- CaYAgS3 (space group C2/m), P substituting for S (next to 4 Ag and 2 Y), 1 in 18: HSE06 hybrid DFT substitutional energy 1.98 eV
- GaZnZr4 (space group I422), neutral point defect Ga_Zr, 24-atom supercell, referenced to the pure elements: r2SCAN+rVV10+SOC (remark: doubtful: it includes the strain energy of another functional's geometry) formation enthalpy 0.50 eV
- GaYI (space group P-3m1): rSCAN theoretical bandgap 0.00 eV
- Cd2MgS2Se (space group Imm2), point defect As_Se, 1/5 substitution: r2SCAN+D3(BJ)-ATM net magnetic moment of the simulation cell (spin only) 1 μ_B, largest atomic spin magnetic moment 0.371 μ_B